An O atom (bonded to 3 In and 1 Ga; 3.91 Å from the defect) at an O vacancy holding one H (charge -1; as H on metal; the missing O was bonded to 3 In; nearest metals In at 1.6 Å, In at 2.1 Å, In at 2.2 Å, Ga at 2.9 Å and Ga at 3.5 Å) in amorphous InGaZnO4 (cooled at 3 K/ps) was studied in HSE06 on r2SCAN geometries (remark: such values missed their lab check; a learned potential made the glass; metals trap two of the electrons, and in HSE06 such forms are almost never as stable as charge +1), where its nuclear quadrupole coupling constant C_Q of ¹⁷O equals -1.95 MHz.